First-principles data

## ZnBe2F6 (C222), +1.6% isotropic strain within the (001) plane
r2SCAN results
maximum distance from Be to its first-shell neighbors: 1.553 Å
lattice strain Δd/d0 of the (001) planes: -2.381 %

## Be4I5Br3 (P1)
r2SCAN+D3(BJ) results
maximum distance from Be to its first-shell neighbors: 2.423 Å

## ZnBeO2 (Pmn21), -1% isotropic strain within the (001) plane
PBE results
maximum distance from Be to its first-shell neighbors: 1.741 Å
lattice strain Δd/d0 of the (001) planes: 0.822 %

## BeBr2 (Ibam)
PBE+D3(BJ) results
maximum distance from Be to its first-shell neighbors: 2.189 Å

## Be3HgS2Se2 (Pmm2)
r2SCAN results
maximum distance from Be to its first-shell neighbors: 2.250 Å